4H-SiC, Ru-on-Si substitution (Ru_Si), polytype 4H, h site of the Si sublattice, defect charge +1, spin moment 1 μB / HSE06 (remark: rough, as its electronic state depends on the k-points) / ruthenium–carbon distance for the 3 closest carbon neighbors 1.95 Å / 4th shortest Ru–C interatomic distance 1.97 Å
Si₂N₂O on (001) silicon, added F atom (bonded to 1 Si at 1.57 Å; 3.0 Å into the amorphous Si2N2O from the interface) at a Si dangling bond (backed by two N and one O) with added F (charge 0; 3.2 Å into the amorphous Si2N2O from the interface) in a stack / r2SCAN ΔSCF on HSE06 geometries (remark: atoms' shifts narrowly missed their lab check; one small model of the interface) / F 1s BE (vs. Si VBM, calibrated to one measured peak) 686.24 eV